{"compound": "Ta₂Zr₅", "space_group": "I4/mmm, tetragonal", "method": "PET-MAD-S 1.6 (machine-learned potential)", "elastic constant C44 [GPa]": 45.48, "Poisson's ratio (Hill average)": 0.339, "longitudinal speed of sound in a polycrystal [km/s]": 3.760, "transverse speed of sound in a polycrystal [km/s]": 1.856, "elastic Debye temperature [K]": 221.7}
{"compound": "CaRu2Sb2", "space_group": "I4/mmm", "method": "PET-OMat-S (machine-learned potential)", "elastic constant C44 [GPa]": 23.02, "Poisson's ratio (Hill average)": 0.320, "longitudinal speed of sound in a polycrystal [km/s]": 4.208, "transverse speed of sound in a polycrystal [km/s]": 2.166, "elastic Debye temperature [K]": 256.8}